At the MACE-MPA-0 (machine-learned potential) level, a neutral Pd vacancy (6-fold site) in CaPdNi2 in R-3m (36-atom simulation cell, with respect to the elemental phases) shows a formation energy of 2.06 eV.
According to SevenNet-0 (machine-learned potential), a neutral Ni vacancy in TaRh2Ni in P4/mmm (32-atom simulation cell, with respect to the elemental phases) has a formation energy of 1.44 eV.
According to DFT (r2SCAN), a neutral Si vacancy (site 2 of 7) in ordered Sn0.1Ge0.2Si0.7 in P1 (30-atom simulation cell, with respect to the elemental phases) (remark: doubtful) has a formation energy of 2.32 eV.
At the DFT (r2SCAN) level, a neutral O vacancy (site 4 of 8) in LiNb3O8 in P1 (36-atom simulation cell, with respect to the elemental phases) shows a formation energy of 5.30 eV.
According to WC, neutral interstitial C in Ca2La2Ru in P4/mmm (30-atom simulation cell, with respect to the elemental phases) (remark: doubtful: it includes the strain energy of another functional's geometry) has a formation energy of -0.14 eV.
At the hybrid DFT (HSE06) level, the neutral Sb self-interstitial in ordered Ga0.25Al0.75Sb in Amm2 (32-atom simulation cell, with respect to the elemental phases) (remark: doubtful: it includes the strain energy of another functional's geometry) shows a formation energy of 3.13 eV.
At the MACE-MPA-0 (machine-learned potential) level, a neutral Pt vacancy (site 2 of 4) in Mg2Pt9Sb in P4/mmm (24-atom cell, from the pure elements) shows a formation energy of 1.41 eV.
At the DFT (r2SCAN) level, a neutral Ta antisite on the Hf site (site 6 of 7) in Hf7TaC6N2 in Cm (48-atom simulation cell, with respect to the elemental phases) shows a formation energy of 0.80 eV.
At the DFT (r2SCAN) level, a neutral N vacancy (site 1 of 2) in Al2NP in P3m1 (32-atom simulation cell, with respect to the elemental phases) shows a formation energy of 4.83 eV.
According to DFT-PBEsol, a neutral Ti antisite on the Ni site (site 1 of 3) in TiNi7 in P-6m2 (Ni-rich limit, 24-atom supercell) has a formation energy of -0.66 eV.
According to DFT (r2SCAN), a neutral Lu vacancy in LuScB2O6 in R-3 (40-atom simulation cell, with respect to the elemental phases) has a formation energy of 15.58 eV.
At the AM05 level, a neutral B vacancy in AlB2-type MoB2 (Mo-rich limit, 24-atom supercell) (remark: doubtful: it includes the strain energy of another functional's geometry) shows a formation energy of -0.48 eV.
According to DFT (LDA), a neutral Ge vacancy (5-fold site) in LaIr2Ge2 in P4/nmm (30-atom cell, from the pure elements) (remark: doubtful: it includes the strain energy of another functional's geometry) has a formation energy of 3.94 eV.
At the DFT (r2SCAN) level, the neutral Ca self-interstitial in Ca2TiRh4As3 in P-4m2 (30-atom simulation cell, with respect to the elemental phases) shows a formation energy of 3.13 eV.
According to MACE-MPA-0 (machine-learned potential), a neutral Sb vacancy in AgSbS2 in P-1 (32-atom simulation cell, with respect to the elemental phases) has a formation energy of 1.87 eV.
At the DFT (LDA) level, a neutral Zr antisite on the Si site (next to 6 Sc and 3 Zr) in ScZrSi in P-62m (27-atom simulation cell, with respect to the elemental phases) (remark: doubtful: it includes the strain energy of another functional's geometry) shows a formation energy of 2.83 eV.